First-principles data

Q: What does HSE give for Ca2CdSi in Fm-3m, #225?
A: The bulk modulus is 40 GPa.

Task: estimate the GGA-PBEsol result for Ag2Pd3Sn2 in R3m.
Answer: bulk modulus 128 GPa